* β-ReCl$_4$: r2SCAN+rVV10 heat of formation -0.9 eV per atom